Simulation summary

Pb3S2Te (space group No. 186) by DFT (r2SCAN) -> volumetric mass density 6.010 g/cm3, ⟨dNN⟩ 2.858 Å, unit-cell edge length a 5.050 Å, c-axis lattice parameter 20.35 Å, average Pb-site bond length (4 nearest neighbors) 2.957 Å
Zr2FeAu (space group No. 26) by DFT (r2SCAN) -> volumetric mass density 9.817 g/cm3, ⟨dNN⟩ 2.598 Å, unit-cell edge length a 4.289 Å, b lattice parameter 5.619 Å, c-axis lattice parameter 6.109 Å, average Fe-site bond length (11 nearest neighbors) 2.867 Å